Computed values

amorphous SiO2 with 4.1 OH per nm², reaction Ru(PhEt)(Et-chd) → Ru(PhEt)* + Et-chd (Ru(PhEt)(Et-chd) = (1-ethyl-1,4-cyclohexadiene)(ethylbenzene)ruthenium) at a full inhibitor layer of trimethoxy(propyl)silane (bound by Si(nPr)(OMe)3 + H* → SiC5H13O2* + CH4O; 2.8 per nm²), 1.45 nm² cell
functional: rev-vdW-DF2//r2SCAN+rVV10
remark: not checked against measurements; crowded by its periodic images; from a constrained structure, not a true saddle; one patch of a glass that a learned potential made; the slab has a lower form
energy barrier with respect to the adsorbed state: 6.28 eV

dimerized Si(100)-(2×1) surface saturated with one H atom per dimer atom, reaction Si-H* + BCl3 → Si-Cl* + BHCl2, simulation cell cross-section 1.18 nm²
functional: HSE06-D3(BJ)//r2SCAN+rVV10
remark: r2SCAN+rVV10 missed its lab check on barriers
energy barrier with respect to the adsorbed state: 0.54 eV
saddle-point energy relative to the isolated reactants: 0.19 eV